* ZrSi2 [Cmcm], Co migration by the vacancy mechanism, on Si's site, paired with a vacancy of Si, axes c < a < b, rich limits set by the pure elements or spontaneous vacancies, ignoring other compounds: RPBE on r²SCAN geometries (remark: the same calculation in r2SCAN missed its lab check; diffusion in real samples may be far faster) E$_{a}$ for diffusion, equilibrium c$_{v}$, Zr-rich 1.12 eV, E$_{a}$ for diffusion, equilibrium c$_{v}$, Si-rich 1.95 eV
* HfB2 [P6/mmm], La migration by the vacancy mechanism, on Hf's site, paired with a vacancy of Hf, rich limits set by the pure elements or spontaneous vacancies, ignoring other compounds: PBEsol on r²SCAN geometries (remark: the same calculation in r2SCAN missed its lab check; may not be converged with the cell's size; diffusion in real samples may be far faster) E$_{a}$ for diffusion, equilibrium c$_{v}$, Hf-rich 11.55 eV, E$_{a}$ for diffusion, equilibrium c$_{v}$, B-rich 8.31 eV
* hexagonal Pd$_{2}$Si [P$\bar{6}$2m, no. 189], Sc diffusing by the vacancy mechanism, Pd-substitutional, in a pair with V_Pd, rich limits at Δμ$_{i}$ = 0 or zero vacancy formation energy, whichever is reached first, without other compounds: r²SCAN (remark: this method missed its lab check; diffusion in real samples may be far faster) E$_{a}$ for diffusion, equilibrium c$_{v}$, Pd-rich 2.67 eV, E$_{a}$ for diffusion, equilibrium c$_{v}$, Si-rich 1.63 eV
* cubic NbC [Fm$\bar{3}$m, no. 225], Ir diffusing by the vacancy mechanism, Nb-substitutional, in a pair with V_Nb, rich limits at Δμ$_{i}$ = 0 or zero vacancy formation energy, whichever is reached first, without other compounds: r²SCAN (remark: this method missed its lab check; diffusion in real samples may be far faster) E$_{a}$ for diffusion, equilibrium c$_{v}$, Nb-rich 7.14 eV, E$_{a}$ for diffusion, equilibrium c$_{v}$, C-rich 7.07 eV
* trigonal Ta$_{2}$N [P$\bar{3}$1m, no. 162], Rh diffusing by the vacancy mechanism, Ta-substitutional, in a pair with V_Ta, rich limits at Δμ$_{i}$ = 0 or zero vacancy formation energy, whichever is reached first, without other compounds: optB86b-vdW on r²SCAN geometries (remark: the same calculation in r2SCAN missed its lab check; diffusion in real samples may be far faster) E$_{a}$ for diffusion, equilibrium c$_{v}$, Ta-rich 5.43 eV, E$_{a}$ for diffusion, equilibrium c$_{v}$, N-rich 3.89 eV
* Ni2Al3 [P-3m1], W migration by the vacancy mechanism, on Ni's site, paired with a vacancy of Ni, rich limits set by the pure elements or spontaneous vacancies, ignoring other compounds: RPBE on r²SCAN geometries (remark: the same calculation in r2SCAN missed its lab check; an upper bound; diffusion in real samples may be far faster) E$_{a}$ for diffusion, equilibrium c$_{v}$, Ni-rich 3.41 eV, E$_{a}$ for diffusion, equilibrium c$_{v}$, Al-rich 1.92 eV
* TaN [P-6m2], Cd migration by the vacancy mechanism, on N's site, paired with a vacancy of N, rich limits set by the pure elements or spontaneous vacancies, ignoring other compounds: optB86b-vdW on r²SCAN geometries (remark: the same calculation in r2SCAN missed its lab check; may not be converged with the cell's size; a structure wasn't relaxed in its final electronic state; diffusion in real samples may be far faster) E$_{a}$ for diffusion, equilibrium c$_{v}$, Ta-rich 5.02 eV, E$_{a}$ for diffusion, equilibrium c$_{v}$, N-rich 7.69 eV
* cubic RuTi [Pm$\bar{3}$m, no. 221], Y diffusing by the vacancy mechanism, Ti-substitutional, in a pair with V_Ti, rich limits at Δμ$_{i}$ = 0 or zero vacancy formation energy, whichever is reached first, without other compounds: r²SCAN (remark: this method missed its lab check; an upper bound; diffusion in real samples may be far faster) E$_{a}$ for diffusion, equilibrium c$_{v}$, Ru-rich 4.57 eV, E$_{a}$ for diffusion, equilibrium c$_{v}$, Ti-rich 6.27 eV
* cubic RhAl [Pm$\bar{3}$m, no. 221], Y diffusing by the vacancy mechanism, Al-substitutional, in a pair with V_Al, rich limits at Δμ$_{i}$ = 0 or zero vacancy formation energy, whichever is reached first, without other compounds: optB86b-vdW on r²SCAN geometries (remark: the same calculation in r2SCAN missed its lab check; an upper bound; diffusion in real samples may be far faster) E$_{a}$ for diffusion, equilibrium c$_{v}$, Rh-rich 1.74 eV, E$_{a}$ for diffusion, equilibrium c$_{v}$, Al-rich 3.47 eV
* hexagonal MoC [P$\bar{6}$m2, no. 187], Fe diffusing by the vacancy mechanism, Mo-substitutional, in a pair with V_Mo, rich limits at Δμ$_{i}$ = 0 or zero vacancy formation energy, whichever is reached first, without other compounds: PBEsol on r²SCAN geometries (remark: the same calculation in r2SCAN missed its lab check; diffusion in real samples may be far faster) E$_{a}$ for diffusion, equilibrium c$_{v}$, Mo-rich 9.37 eV, E$_{a}$ for diffusion, equilibrium c$_{v}$, C-rich 8.92 eV
* cubic OsAl [Pm$\bar{3}$m, no. 221], Ti diffusing by the vacancy mechanism, initial Ti substitution on the Os sublattice with an Os vacancy, most stable pair places Ti on an Al site, chemical-potential bounds set by the pure elements or zero vacancy formation energy, no other compounds considered: optB86b-vdW on r²SCAN geometries (remark: the same calculation in r2SCAN missed its lab check; an upper bound; diffusion in real samples may be far faster) E$_{a}$ for diffusion, equilibrium c$_{v}$, Os-rich 3.95 eV, E$_{a}$ for diffusion, equilibrium c$_{v}$, Al-rich 3.22 eV
* cubic ZrC [Fm$\bar{3}$m, no. 225], Sn diffusing by the vacancy mechanism, Zr-substitutional, in a pair with V_Zr, rich limits at Δμ$_{i}$ = 0 or zero vacancy formation energy, whichever is reached first, without other compounds: r²SCAN (remark: this method missed its lab check; a lower path may be missing; diffusion in real samples may be far faster) E$_{a}$ for diffusion, equilibrium c$_{v}$, Zr-rich 10.53 eV, E$_{a}$ for diffusion, equilibrium c$_{v}$, C-rich 9.39 eV
* cubic Rh [Fm$\bar{3}$m, no. 225], Sc diffusing by the vacancy mechanism, on the Rh sublattice, in a pair with one Rh vacancy: PBEsol on r²SCAN geometries (remark: the same calculation in r2SCAN missed its lab check on differences between solutes) activation energy for diffusion including vacancy formation, thermal equilibrium vacancies 3.98 eV, activation energy of diffusion at a fixed vacancy concentration 1.82 eV
* cubic ZrN [Fm$\bar{3}$m, no. 225], Hf diffusing by the vacancy mechanism, Zr-substitutional, in a pair with V_Zr, rich limits at Δμ$_{i}$ = 0 or zero vacancy formation energy, whichever is reached first, without other compounds: r²SCAN (remark: this method missed its lab check; diffusion in real samples may be far faster) E$_{a}$ for diffusion, equilibrium c$_{v}$, Zr-rich 6.69 eV, E$_{a}$ for diffusion, equilibrium c$_{v}$, N-rich 4.47 eV
* VN [P-6m2], Y migration by the vacancy mechanism, on V's site, paired with a vacancy of V, rich limits set by the pure elements or spontaneous vacancies, ignoring other compounds: RPBE on r²SCAN geometries (remark: the same calculation in r2SCAN missed its lab check; a structure wasn't relaxed in its final electronic state; diffusion in real samples may be far faster) E$_{a}$ for diffusion, equilibrium c$_{v}$, V-rich 5.53 eV, E$_{a}$ for diffusion, equilibrium c$_{v}$, N-rich 3.58 eV
* hexagonal WC [P$\bar{6}$m2, no. 187], Hf diffusing by the vacancy mechanism, W-substitutional, in a pair with V_W, rich limits at Δμ$_{i}$ = 0 or zero vacancy formation energy, whichever is reached first, without other compounds: RPBE on r²SCAN geometries (remark: the same calculation in r2SCAN missed its lab check; may not be converged with the cell's size; diffusion in real samples may be far faster) E$_{a}$ for diffusion, equilibrium c$_{v}$, W-rich 9.28 eV, E$_{a}$ for diffusion, equilibrium c$_{v}$, C-rich 8.87 eV